Computed values

| Formula | System | Theory | O–In distance for the bond formed in the reaction, in the product [Å] | H–As distance for the bond formed in the reaction, in the product [Å] |
|---|---|---|---|---|
| clean InAs(001)-β2(2×4) | reaction H2O(g) → OH* + H* (dissociative adsorption; OH goes to the In atom and H to the As atom) at a threefold atom at the trench's edge and the dimer atom that it bears (bare In and bare As), 2.96 nm² cell | r2SCAN+rVV10 | 2.01 | 1.51 |